Computed values

1. Nb3Ga3N8 (Pm, monoclinic): PBE mean separation ⟨d⟩ between gallium and its 4 closest neighbors 1.965 Å